DFT results

Q: What does r²SCAN give for GaSb (F-43m) with Ge replacing 3.12% of the Ga atoms (5.5×10²⁰ cm⁻³) (periodic array of neutral dopants, at the undoped r2SCAN+rVV10 lattice, site symmetry -43m) (remark: not checked against measurements)?
A: The mean nearest-neighbor distance of Ge is 2.690 Å, the displacement of Ge from the lattice site is 0.00 Å and the mean nearest-neighbor distance of the replaced atom in the undoped host is 2.643 Å.